Calculated properties

neutral Si–N bond hydrolysis in SiF3–NHSi(CH3)3 (SiCN cluster model) in water, microsolvated by 3 additional waters, in pure water, associative channel
functional: LC-ωPBE-D3(BJ)/SMD//B3LYP-D4
remark: this method missed its lab check
Gibbs energy of the reactant complex relative to the separated reactants (25 °C): 24.3 kJ/mol
Gibbs energy of the first transition state relative to the separated reactants (Si-O forms, 25 °C): 29.8 kJ/mol
Gibbs energy of the first intermediate relative to the separated reactants (adduct, 25 °C): 13.8 kJ/mol
Gibbs energy of the second intermediate relative to the separated reactants (adduct, 25 °C): 22.0 kJ/mol
Gibbs energy of the third intermediate relative to the separated reactants (adduct, 25 °C): -25.3 kJ/mol
Gibbs energy of the product complex relative to the separated reactants (25 °C): -62.8 kJ/mol

aqueous Ti–N bond cleavage by H2O2 (O–O bond intact) in the TiF3-NHTi(OH)3 cluster model of an oxidized titanium nitride surface, 1 M etchant, 3 more waters treated explicitly, bond from the metal to the incoming group forms first
functional: r²SCAN-D4/SMD//B3LYP-D4
remark: this method missed its lab check; includes the metal's uptake of water; the metal may hold too few waters; forms with a further bridge, which can be much lower, were left out
Gibbs energy of the reactant complex relative to the separated reactants (25 °C): -86.6 kJ/mol
Gibbs energy of the first transition state relative to the separated reactants (Ti-O forms, 25 °C): -57.7 kJ/mol
Gibbs energy of the first intermediate relative to the separated reactants (with the bond whole and a new group other than water on the metal, 25 °C): -75.1 kJ/mol
Gibbs energy of the second transition state relative to the separated reactants (H transfer, 25 °C): -82.8 kJ/mol
Gibbs energy of the second intermediate relative to the separated reactants (with the bond whole and a new group other than water on the metal, 25 °C): -94.7 kJ/mol
Gibbs energy of the third transition state relative to the separated reactants (H transfer, 25 °C): -93.6 kJ/mol

reaction of the HF2⁻ anion with Sn(OH)2F–OSn(OH)3 (model compound for SnO2) that cleaves the Sn–O linkage in water, 1 M etchant, 3 more waters treated explicitly, bond from the metal to the incoming group forms first
functional: r²SCAN-D4/SMD//B3LYP-D4
remark: this method missed its lab check; includes the metal's uptake of water; the metal may hold too few waters; forms with a further bridge, which can be much lower, were left out
Gibbs energy of the reactant complex relative to the separated reactants (25 °C): -114.6 kJ/mol
Gibbs energy of the first transition state relative to the separated reactants (Sn-F forms and H transfer, 25 °C): -99.6 kJ/mol
Gibbs energy of the first intermediate relative to the separated reactants (with the bond whole and a new group other than water on the metal, 25 °C): -150.3 kJ/mol
Gibbs energy of the second transition state relative to the separated reactants (Sn-F forms and H transfer, 25 °C): -103.8 kJ/mol
Gibbs energy of the second intermediate relative to the separated reactants (with the bond whole and a new group other than water on the metal, 25 °C): -185.6 kJ/mol
Gibbs energy of the third transition state relative to the separated reactants (Sn-O forms and Sn-O breaks, 25 °C): -105.7 kJ/mol

Si-Si bond cleavage in Si(SiH3)F2-SiH3 (a cluster model of silicon) by OH⁻ in aqueous solution, associative attack at 1 molar etchant, with 2 more water molecules included explicitly
functional: LC-ωPBE-D3(BJ)/SMD//B3LYP-D4
remark: this method missed its lab check
Gibbs energy of the reactant complex relative to the separated reactants (25 °C): 38.2 kJ/mol
Gibbs energy of the first intermediate relative to the separated reactants (adduct, 25 °C): -64.2 kJ/mol
Gibbs energy of the second transition state relative to the separated reactants (Si-Si breaks, 25 °C): -9.7 kJ/mol
Gibbs energy of the second intermediate relative to the separated reactants (with the bond broken and a new group on the center, 25 °C): -20.6 kJ/mol
Gibbs energy of the third transition state relative to the separated reactants (H transfer, 25 °C): -20.7 kJ/mol
Gibbs energy of the product complex relative to the separated reactants (25 °C): -168.3 kJ/mol

aqueous cleavage of the Si-H bond of Si-H on the dimer of a nine-atom cage cut from Si(100) and capped with H (a cluster model of silicon) by acid hydrolysis with H3O⁺, direct reaction in 1 M etchant without forming an adduct, 3 extra explicit solvent waters
functional: PBE0-D3(BJ)/SMD//B3LYP-D4
remark: this method missed its lab check; probably too high, as the hydronium must stay beside the bond
Gibbs energy of the reactant complex relative to the separated reactants (25 °C): 32.5 kJ/mol
Gibbs energy of the transition state relative to the separated reactants (Si-O forms, Si-H breaks and H transfer, 25 °C): 163.2 kJ/mol
Gibbs energy of the product complex relative to the separated reactants (25 °C): 2.3 kJ/mol

Zr-N bond-breaking reaction in wet etching of an oxidized zirconium nitride surface (modeled as the cluster ZrF3-NH2) by aqueous HF, 1 M etchant, 3 more waters treated explicitly, bond from the metal to the incoming group forms first
functional: LC-ωPBE-D3(BJ)/SMD//B3LYP-D4
remark: this method missed its lab check; includes the metal's uptake of water; the metal may hold too few waters
Gibbs energy of the reactant complex relative to the separated reactants (25 °C): -147.0 kJ/mol
Gibbs energy of the first transition state relative to the separated reactants (Zr-F forms and H transfer, 25 °C): -102.7 kJ/mol
Gibbs energy of the intermediate relative to the separated reactants (with the bond whole and a new group other than water on the metal, 25 °C): -180.9 kJ/mol
Gibbs energy of the second transition state relative to the separated reactants (Zr-N breaks, 25 °C): -134.6 kJ/mol
Gibbs energy of the product complex relative to the separated reactants (25 °C): -185.6 kJ/mol

aqueous cleavage of the Si-O bond of Si(OH)3-OAs(OH)2 (a cluster model of arsenic-doped oxide) by HO2⁻ (keeping its O-O bond), associative attack at 1 molar etchant, with 3 more water molecules included explicitly
functional: PBE0-D3(BJ)/SMD//B3LYP-D4
remark: this method missed its lab check
Gibbs energy of the reactant complex relative to the separated reactants (25 °C): -20.4 kJ/mol
Gibbs energy of the first transition state relative to the separated reactants (Si-O forms, 25 °C): 24.4 kJ/mol
Gibbs energy of the intermediate relative to the separated reactants (adduct, 25 °C): 10.5 kJ/mol
Gibbs energy of the second transition state relative to the separated reactants (Si-O breaks, 25 °C): 31.3 kJ/mol
Gibbs energy of the product complex relative to the separated reactants (25 °C): -13.7 kJ/mol

aqueous Hf(OH)2F-OHf(OH)3 + H2O2 reaction (Hf–O cleaved, etchant O–O bond preserved, HfO2 cluster model), 1 M etchant, 3 more waters treated explicitly, bond from the metal to the incoming group forms first
functional: r²SCAN-D4/SMD//B3LYP-D4
remark: this method missed its lab check; includes the metal's uptake of water; the metal may hold too few waters; forms with a further bridge, which can be much lower, were left out
Gibbs energy of the reactant complex relative to the separated reactants (25 °C): -91.3 kJ/mol
Gibbs energy of the first transition state relative to the separated reactants (Hf-O forms, 25 °C): -77.7 kJ/mol
Gibbs energy of the first intermediate relative to the separated reactants (with the bond whole and a new group other than water on the metal, 25 °C): -113.7 kJ/mol
Gibbs energy of the second transition state relative to the separated reactants (H transfer, 25 °C): -113.1 kJ/mol
Gibbs energy of the second intermediate relative to the separated reactants (with the bond whole and a new group other than water on the metal, 25 °C): -134.9 kJ/mol
Gibbs energy of the third transition state relative to the separated reactants (H transfer, 25 °C): -120.5 kJ/mol